Within DFT-r2SCAN, the point defect Cl_Te in In₃SbTe₂ (space group C2/m) (1/10 substitution) (remark: doubtful: it includes the strain energy of another functional's geometry) is found to have a substitutional energy of -0.71 eV.
Within DFT-r2SCAN, the point defect Sn_Mg in Ba₂MgRuO₆ (space group Fm3̄m) (1/4 substitution) (remark: not the ground state; doubtful) is found to have a substitutional energy of 0.73 eV.
The point defect Ni_Au (next to 7 In and 1 Sb) in Au₃In₄Sb₂ (space group P3m1) (1/12 substitution) was studied in MACE-MPA-0 (machine-learned potential), where its substitutional energy equals 0.25 eV.
Within PET-OMat-S (machine-learned potential), the point defect Na_Li in CsLiHgTe₂ (space group I4̄m2) (1/5 substitution) is found to have a substitutional energy of 0.24 eV.
Within DFT-HSE06, W substituting for Sc (15-fold site) in Sc5Si3 (space group P63/mcm) (1 in 30) is found to have a substitutional energy of 2.08 eV.
Within r2SCAN+SOC, the point defect Ti_Zr (site 3 of 3) in Zr₅Ru (space group P4/mmm) (1/20 substitution) is found to have a substitutional energy of 0.24 eV.
Within rev-vdW-DF2, the point defect W_Ti in Zr₃Ti₂Sb₃ (space group P6₃/mcm) (1/8 substitution) (remark: doubtful: it includes the strain energy of another functional's geometry) is found to have a substitutional energy of 2.22 eV.
Within DFT-PBEsol, the point defect Cu_Pt in Rh₇Pt (space group Fm3̄m) (1/4 substitution) is found to have a substitutional energy of 0.53 eV.